According to r2SCAN+rVV10, BeTe (beryllium telluride) in R$\bar{3}$m has a linear pressure coefficient of E$_g$ of -84.6 meV/GPa, a calculated hydrostatic deformation potential of the gap (dE_g/dlnV) of 1.89 eV, a calculated change in the smallest direct energy gap per unit volumetric strain of -0.92 eV and a K of 22.4 GPa. As measured, BeTe (F-43m) has a bulk modulus of 66.8 GPa.
At the HSE06 level, LuPS$_4$ in P$\bar{1}$ shows a calculated smallest direct band-gap energy E$_g$,dir of 3.19 eV and a calculated fundamental gap including spin–orbit effects of 3.03 eV.
At the r²SCAN level, Sr$_4$RhNbO$_8$ (strontium rhodium niobium oxide) in Cmmm shows an EFG tensor eigenvalue V$_{zz}$ for Rh of -2.77 ×10²¹ V/m², a η of the EFG at Rh of 0.08, an EFG tensor eigenvalue V$_{zz}$ for Nb of 2.68 ×10²¹ V/m², a η of the EFG at Nb of 0.11, an unsigned quadrupole coupling constant (QCC) of Nb of 20.7 MHz and a highest Nb NQR frequency of 3.45 MHz.
At the r²SCAN level, intermetallic HfMn$_2$ in P6$_3$/mmc shows a worst-axis resistivity scaling figure of merit ρ$_0$ × λ of 36.9 ×10⁻¹⁶ Ω m².
According to r2SCAN+rVV10, Ca$_6$As$_2$PS in P2$_1$/c has a volume of 27.2 Å^3/atom.
At the r2SCAN+rVV10 level, antimony-121 Mössbauer spectra of (H$_3$O)SbF$_6$ in I2$_1$3 shows a chemical isomer shift of antimony with respect to InSb of 10.08 mm/s, a Mössbauer quadrupole coupling of antimony of -0.37 mm/s, an EFG tensor eigenvalue V$_{zz}$ for Sb of 0.84 ×10²¹ V/m² and a η of the EFG at Sb of 0.00.
At the r²SCAN level, Ba3Pt7Ag2 in R-3m shows a R at λ = 450 nm of 50 %, a R at λ = 550 nm of 56 %, a R at λ = 633 nm of 59 % and a R at λ = 650 nm of 59 %.
According to r²SCAN, intermetallic ScHfRh$_2$ in P4/mmm has a mean Bader basin volume V$_{Bader}$ of Sc of 10.4 Å³, a mean Bader basin volume V$_{Bader}$ of Hf of 12.9 Å³ and a mean Bader basin volume V$_{Bader}$ of Rh of 22.3 Å³.
At the r²SCAN level, Ti$_4$PtC$_2$ (titanium platinum carbide) in Cmcm shows an absorption cross section per particle volume (C$_{abs}$/V) for a small sphere immersed in water, 400 to 700 nm of 14 μm²/μm³ and an absorption cross section per particle volume (C$_{abs}$/V) for a small sphere immersed in water, 700 to 1350 nm of 5.4 μm²/μm³.
At the r²SCAN level, TiGeSb in P4/nmm shows an absorption cross section per particle volume (C$_{abs}$/V) for a small sphere immersed in water, 400 to 700 nm of 7.3 μm²/μm³ and an absorption cross section per particle volume (C$_{abs}$/V) for a small sphere immersed in water, 700 to 1350 nm of 4.2 μm²/μm³.
At the r2SCAN+rVV10 level, C$_{10}$H$_9$CuN$_2$O$_8$ in P$\bar{1}$ shows an average Bader charge of N of -0.86 e, an average Bader charge of H of 0.51 e, an average Bader charge of Cu of 0.69 e, an average Bader charge of C of 0.63 e and an average Bader charge of O of -1.23 e.
According to r²SCAN, intermetallic Ni$_9$IrZn$_2$ in P4/mmm has a lightness (L*) of 86, a colour parameter a* of 0.00, a colour coordinate b* of 4 and a C* value in CIELAB color space of 4.
According to r²SCAN, NbNi$_4$P$_{16}$ (niobium nickel phosphide) in C2/c has a mean Bader basin volume V$_{Bader}$ of Nb of 12.7 Å³, a mean Bader basin volume V$_{Bader}$ of Ni of 10.7 Å³ and a mean Bader basin volume V$_{Bader}$ of P of 15.9 Å³.
At the r2SCAN+rVV10 level, PrTeI in Pmmn (remark: 4f levels left out) shows an E$_{hull}$ of 36 meV/atom, a density of 5.73 g/cc and a SOC-corrected formation energy of -1.664 eV per atom.
At the r²SCAN level, Ca$_2$GeP$_2$ in P2$_1$/c shows a volume of 22.7 Å^3/atom.
At the r²SCAN level, Sr4MgRh3O12 in Im-3m shows a saturation magnetisation μ_0M_s of 0.29 T and a Fermi-level spin polarization of -70 %.
At the r²SCAN level, Ta5Nb4Au in P4/mmm shows an E$_f$ of -0.02 eV per atom.
At the r2SCAN+rVV10 level, SnSe (tin selenide) in P6$_3$/mmc shows a NN Sn–Se separation of 3.01 Å.
According to r2SCAN+rVV10, Ba$_3$Bi$_2$S$_7$ (barium bismuth sulfide) in C2/m has a mean Bader basin volume V$_{Bader}$ of Ba of 26.2 Å³, a mean Bader basin volume V$_{Bader}$ of Bi of 27.7 Å³ and a mean Bader basin volume V$_{Bader}$ of S of 30.3 Å³.
According to r2SCAN+rVV10, C$_6$H$_8$Cl$_2$N$_2$O$_2$Zn in Pc has a stiffness matrix element C$_{11}$ of 35.2 GPa, a stiffness matrix element C$_{12}$ of 9.8 GPa, a stiffness matrix element C$_{13}$ of 18.9 GPa, a stiffness matrix element C$_{22}$ of 21.4 GPa, a stiffness matrix element C$_{23}$ of 9.6 GPa and a stiffness matrix element C$_{33}$ of 29.7 GPa.
According to r2SCAN+rVV10, Ba2Pd2Bi in Immm has a D(E$_F$) of 0.46 per eV per atom.
At the r2SCAN+U+rVV10 level, TlSrMnBr5 in C2/c shows a m$_h$* (11° from a*) of 4.0 mₑ, a hole eff. mass (b direction) of 11 mₑ and a hole effective mass m$_h$* at 11° from [001] of 30 mₑ.
According to r²SCAN, Y$_2$Pd$_3$Ge$_5$ (yttrium palladium germanide) in Ibam has an Y 4d orbital occupancy per atom of 2.1, an yttrium 4d band centre (filled states only, Fermi level at zero) of -2.85 eV, a Pd 4d orbital occupancy per atom of 9.2, a palladium 4d band centre (filled states only, Fermi level at zero) of -4.24 eV, a Ge 4s orbital occupancy per atom of 1.4 and a germanium 4s band centre (filled states only, Fermi level at zero) of -9.15 eV.
At the r²SCAN level, HfZrCo4B4 in P4/mmm shows a minimum B–B interatomic distance of 1.98 Å, a NN Co–B separation of 2.05 Å, a NN Hf–B separation of 2.63 Å and a NN Zr–B separation of 2.64 Å.
At the r²SCAN level, Sr$_5$Al$_5$Si (strontium aluminum silicide) in P$\bar{6}$m2 shows an absorption cross section per particle volume (C$_{abs}$/V) for a small sphere immersed in water, 400 to 700 nm of 17 μm²/μm³ and an absorption cross section per particle volume (C$_{abs}$/V) for a small sphere immersed in water, 700 to 1350 nm of 4.7 μm²/μm³.
At the r²SCAN level, intermetallic Ba$_8$NiIn$_2$ in C2/m shows an E$_f$ of -0.18 eV per atom.
At the HSE06 level, CeSeS in Immm shows a calculated energy gap of 0.00 eV.
According to r²SCAN, La$_5$CoGe$_2$ (lanthanum cobalt germanide) in Pbam has a saturation magnetisation μ_0M_s of 0.002 T and a Fermi-level spin polarization of -13 %.
According to r²SCAN, intermetallic YSc$_3$Cu$_4$ in P4/mmm has a D(E$_F$) of 0.60 per eV per atom.
At the r²SCAN level, intermetallic ScRuPtAl in Pmmm shows a bandwidth of hyperbolic dispersion of 0.00 eV and a mean interband ε″ (800–2500 nm) of 32.
According to r²SCAN, Zr2GaN in R3m has a bulk modulus of 152 GPa.
According to r2SCAN+rVV10 shifted to the HSE06 gap, TaIBr3 in Immm has a long-wavelength refractive index of 2.40, a high-frequency relative permittivity of 5.75, a refractive index at a wavelength of 589 nm of 2.66, a Δn (long-wavelength limit) of 0.270, a birefringence at 589 nm of 0.374 and a lowest photon energy with direct absorption coefficient α$_{dir}$ ≥ 1 μm⁻¹ of 1.92 eV.